Computed values

GGA-PBEsol run on CdHg₃ZnS₅ (R3m), 0.5 GPa finished: minimum optical phonon frequency ω_min at the Γ point (imaginary modes negative) = 20.00 cm-1
GGA-PBEsol run on Y₂SiMoO₈ (I-4), in the unit cell of Y₂GeMoO₈ finished: minimum optical phonon frequency ω_min at the Γ point (imaginary modes negative) = 90.65 cm-1
PET-OMat-S (machine-learned potential) run on GeSiS₄ (I-4) finished: minimum optical phonon frequency ω_min at the Γ point (imaginary modes negative) = 95.19 cm-1, orientation-averaged phonon thermal conductivity at 300 K = 7.914 W/(m·K), lattice thermal conductivity perpendicular to the c axis at 300 K = 7.579 W/(m·K), lattice thermal conductivity in the c direction at 300 K = 8.583 W/(m·K), lattice thermal conductivity (κxx + κyy + κzz)/3 at 300 K with one isotope per element = 8.064 W/(m·K)
PET-OMat-S (machine-learned potential) run on V₃Ru₂Ir (C2/m), in the unit cell of V₃Co₂Ir finished: minimum optical phonon frequency ω_min at the Γ point (imaginary modes negative) = 85.41 cm-1
MACE-MPA-0 (machine-learned potential) run on CrReNi₈ (P4/m) finished: minimum optical phonon frequency ω_min at the Γ point (imaginary modes negative) = 132.0 cm-1
GGA-PBEsol run on Ba₂Ni₂In (R-3m) finished: minimum optical phonon frequency ω_min at the Γ point (imaginary modes negative) = 36.37 cm-1
GGA-PBEsol run on TiHfO₄ (I4₁/a), in the unit cell of TiGeO₄ finished: minimum optical phonon frequency ω_min at the Γ point (imaginary modes negative) = 66.70 cm-1
GGA-PBEsol run on Ir₄NiPd₃Si₄ (I-42m) finished: minimum optical phonon frequency ω_min at the Γ point (imaginary modes negative) = 51.36 cm-1
GGA-PBEsol run on Ba3P2O8 (R-3m), +6.75% shear strain between [1-100] and [11-20] finished: minimum optical phonon frequency ω_min at the Γ point (imaginary modes negative) = 54.47 cm-1, average ε∞ = 3.381, orientationally averaged refractive index in the long-wavelength limit = 1.839; vs lab value: unstrained Ba3P2O8 (R-3m): refractive index = 1.514 (at 589 nm, least principal value)
r²SCAN run on K₂Li₂HfTe₄ (C222) finished: minimum optical phonon frequency ω_min at the Γ point (imaginary modes negative) = 31.90 cm-1, average ε∞ = 4.419, orientationally averaged refractive index in the long-wavelength limit = 2.102
Stillinger-Weber (force field) run on Zn₅S₂SeTe₂ (Cm), -2% (001) biaxial strain finished: minimum optical phonon frequency ω_min at the Γ point (imaginary modes negative) = 71.73 cm-1
GGA-PBEsol run on L10 manganese aluminum, +1% strain along [100], no Poisson relaxation finished: minimum optical phonon frequency ω_min at the Γ point (imaginary modes negative) = 292.7 cm-1
GGA-PBEsol run on TiPTe (Immm) finished: minimum optical phonon frequency ω_min at the Γ point (imaginary modes negative) = 123.1 cm-1
r²SCAN run on LaAuMgSb₂ (P3m1) finished: minimum optical phonon frequency ω_min at the Γ point (imaginary modes negative) = 52.86 cm-1
PET-OMat-S (machine-learned potential) run on Sr₂Zn₂O₂SeTe (P3m1) finished: minimum optical phonon frequency ω_min at the Γ point (imaginary modes negative) = 41.84 cm-1, orientation-averaged phonon thermal conductivity at 300 K = 2.839 W/(m·K), lattice thermal conductivity perpendicular to the c axis at 300 K = 3.618 W/(m·K), lattice thermal conductivity in the c direction at 300 K = 1.279 W/(m·K), lattice thermal conductivity (κxx + κyy + κzz)/3 at 300 K with one isotope per element = 2.876 W/(m·K)
r²SCAN run on Nb₆Cr (C2/m), +1% [100] uniaxial strain finished: minimum optical phonon frequency ω_min at the Γ point (imaginary modes negative) = 90.16 cm-1